We ran PBEsol on monoclinic In3AlNAs3 in Cm, monoclinic (in the In3AlNP3 lattice) and found that its theoretical band gap is 0.0 eV.
When Ga7AlN5As3 in P3m1 is calculated with HSE06, the theoretical band gap is 0.0 eV.
When rhombohedral Ba4MgTe5 in R-3m, rhombohedral is calculated with r2SCAN, the hole mass (harmonic mean over directions) is 0.530 m_e.
When YScIn2N4 in P-42m is calculated with r2SCAN, the mean electron mass is 0.26 electron masses.
When monoclinic VH4O2BrCl in Cm, monoclinic is calculated with PBEsol+DMFT (remark: not the ground state), the largest lasting moment of a d shell in the paramagnet is 2.965 μB and the largest instantaneous moment of a d shell is 3.041 μB.
We ran r2SCAN on rhombohedral AgCuAl2 in R3m, rhombohedral and found that its volume is 15 Å³ per atom.
We ran WC on tetragonal WCo2Ni in P4/mmm, tetragonal (remark: doubtful: it includes the strain energy of another functional's geometry) and found that its energy of formation is -0.1 eV per atom.
We ran PBEsol on monoclinic Si3C2 in Cm, monoclinic (+1.6% (001) biaxial strain) and found that its volume is 12 Å³ per atom.
We ran LDA on rhombohedral ordered GaTe0.5Se0.5 in R3m, rhombohedral and found that its lowest optical phonon at the zone centre (negative if imaginary) is 50.74 cm⁻¹.
We ran AK13 on orthorhombic Ga3AlP2As2 in Cmm2, orthorhombic and found that its theoretical band gap is 2.2 eV.
We ran PBEsol+U on MgZn4Te5 in I-4m2 and found that its volume is 28 Å³ per atom.
When hexagonal TiPdGe in P-62m, hexagonal (+1% uniaxial strain parallel to [11-20]) is calculated with HSE06, the theoretical band gap is 0.0 eV.
When trigonal In2Al4N3Sb3 in P3m1, trigonal is calculated with HISS, the theoretical band gap is 0.0 eV.
We ran PET-OMat-S (machine-learned potential) on tetragonal IrNi2InB in P4/mmm, tetragonal and found that its bulk modulus is 187 GPa.
We ran PBEsol on monoclinic Sc2Se2O6ClF in Pm, monoclinic and found that its bulk modulus is 43 GPa.
We ran PBEsol on Ga2Al3As4Sb in R3m (remark: without LO-TO splitting) and found that its top optical phonon is 374 cm⁻¹.